formula; space group; theory; mass per unit volume [g/cm³]; E_hull (compound itself excluded from the hull) [meV per atom]; cohesion energy [eV per atom]
BaHgO2; R-3m; DFT-r2SCAN; 6.44; -171; 3.82